Simulation summary

phonons alone in r2SCAN, at 300 K predicts that LaNi2Zn5 (Immm) has a mean free path of electrons at 300 K in r2SCAN of 5.9 nm.

r²SCAN predicts that Mn2FeSn3 (Cmmm) has a largest atomic moment of 3.32 μB, a magnetisation of 0.00 T, a size of the spin polarisation at Fermi level of 0.00 % and a lead of parallel spins over the best other order of -8 meV per magnetic atom.

Boltzmann equation in PBEsol predicts that Ca6TiO8 (Fm-3m) (temperature: 300) has a mean lattice thermal conductivity at 300 K by the Boltzmann equation in PBEsol of 7.13 W/(m K), a lattice thermal conductivity in its worst direction at 300 K by the Boltzmann equation in PBEsol of 7.13 W/(m K), a ratio of the best direction's lattice thermal conductivity to the worst's at 300 K by the Boltzmann equation in PBEsol of 1.00, a mean width of the phonons, as a share of their frequency, at 300 K by the Boltzmann equation in PBEsol of 2.27 % and a share of the lattice thermal conductivity that is tunnelling between modes at 300 K by the Boltzmann equation in PBEsol of 7.46 %.

phonons alone in r2SCAN, at 300 K gives CsCl-type nickel monoaluminide a mean free path of electrons at 300 K in r2SCAN, with any correction for spin-orbit coupling of 18.9 nm and a phonon-limited resistivity at 300 K in r2SCAN, with any correction for spin-orbit coupling of 5.48 μΩ cm.